SrTlPS4 (Pnma) / r2SCAN+rVV10 shifted to the HSE06 gap / a-axis refractive index at 589 nm 2.35 / refractive index at 589 nm for light polarized along b 2.42 / refractive index nc at 589 nm 2.46